Computed values

Q: What does r2SCAN give for Nb at the Σ13 (431)[-111] symmetric tilt grain boundary in bcc Mo (substituting on the most compressed Mo site, one solute atom per 1.01 nm²) (remark: this method missed its lab check)?
A: The segregation energy from a substitutional site in bulk Mo (negative if bound) is 0.40 eV.